Simulation summary

Task: estimate the DFT-r2SCAN result for Eu [Cmme].
Answer: density of states at the Fermi energy 0.62 per eV per atom

Task: estimate the r²SCAN+rVV10 result for CoSbTe₃ [Pnma].
Answer: density of states at the Fermi energy 0.033 per eV per atom

Q: What does DFT-r2SCAN give for Cm₃P₂S [Immm]?
A: The density of states at the Fermi energy is 0.27 per eV per atom.

Task: estimate the DFT-r2SCAN result for Sr₂Bi₂Ti₂OF₂ [I4/mmm].
Answer: density of states at the Fermi energy 0.059 per eV per atom

Q: What does DFT-r2SCAN give for Mg3Rh4Ge [P4/mmm]?
A: The density of states at the Fermi energy is 0.31 per eV per atom.

Task: estimate the DFT-r2SCAN result for Y2TiRuSi2 [P-4m2].
Answer: density of states at the Fermi energy 0.51 per eV per atom

Q: What does DFT-r2SCAN give for FeGaGe [Fddd]?
A: The density of states at the Fermi energy is 0.47 per eV per atom.

Task: estimate the r²SCAN+rVV10 result for Y₃GeTe₂ [Immm].
Answer: density of states at the Fermi energy 0.32 per eV per atom

Task: estimate the DFT-r2SCAN result for Ti3Si [Cmcm].
Answer: density of states at the Fermi energy 0.43 per eV per atom

Task: estimate the DFT-r2SCAN result for Hf₂CuZn₃ [Fmmm].
Answer: density of states at the Fermi energy 0.66 per eV per atom

Q: What does DFT-r2SCAN give for Pd₄Au₄In [I4/mmm]?
A: The density of states at the Fermi energy is 0.36 per eV per atom.

Task: estimate the r²SCAN+rVV10 result for Ag₃IrBr₇ [Cm].
Answer: density of states at the Fermi energy 0.31 per eV per atom

Q: What does DFT-r2SCAN give for Au₄Al [P2₁3]?
A: The density of states at the Fermi energy is 0.28 per eV per atom.

Q: What does DFT-r2SCAN give for Ta₂NbMo [P4/mmm]?
A: The density of states at the Fermi energy is 1.09 per eV per atom.

Task: estimate the r²SCAN+rVV10 result for La4SnSbS2 [P2/m].
Answer: density of states at the Fermi energy 0.34 per eV per atom

Q: What does DFT-r2SCAN give for Y₄Se₇ [P4̄2m]?
A: The density of states at the Fermi energy is 0.12 per eV per atom.

Q: What does DFT-r2SCAN give for Sc₆Pt₅ [Immm]?
A: The density of states at the Fermi energy is 0.54 per eV per atom.

Task: estimate the DFT-r2SCAN result for Sr2AgZn4In3 [P-4m2].
Answer: density of states at the Fermi energy 0.48 per eV per atom

Task: estimate the DFT-r2SCAN result for AgAu₃Zn₂ [Cmmm].
Answer: density of states at the Fermi energy 0.24 per eV per atom

Q: What does DFT-r2SCAN give for PtZn₂Al [Pmmn]?
A: The density of states at the Fermi energy is 0.25 per eV per atom.

Task: estimate the DFT-r2SCAN result for HfPdAl [Pnma].
Answer: density of states at the Fermi energy 0.56 per eV per atom

Task: estimate the DFT-r2SCAN result for HfZr3P4 [Pm-3m].
Answer: density of states at the Fermi energy 0.45 per eV per atom

Task: estimate the DFT-r2SCAN result for TaMo6 [C2/m].
Answer: density of states at the Fermi energy 0.47 per eV per atom

Task: estimate the DFT-r2SCAN result for LaZrRh₂ [P4/mmm].
Answer: density of states at the Fermi energy 0.71 per eV per atom